Computed values

Calculations on ordered CdS0.4Se0.6 (100) in Imm2 (8.5 Å thick film) with Stillinger-Weber (force field) yield a surface energy γ of 0.8 J m-2.
With r2SCAN, we obtain for a cobalt-on-copper substitution in Pd2CuIn in P4/mmm (1 in every 8 substituted) (remark: doubtful: the run may have ended in a false, metastable or unconverged electronic or spin state) an electronic density of states near the Fermi level (within about 0.4 eV) of 0.279 states/eV per atom, a degree of spin polarisation around E_F of -15.12 %, a net spin magnetic moment per cell of 2.022 Bohr magnetons and a highest spin moment of any atom of 2.157 Bohr magnetons.
With r2SCAN, we obtain for the (10-11) surface of LiSnAs in R-3m (7.2 Å film) an electron affinity (EA) of 3.3 eV.
With LDA+SOC, we obtain for RhIn2 (111) in Fm-3m (3.6 Å thick film) an E_vac − E_F of 4.5 eV.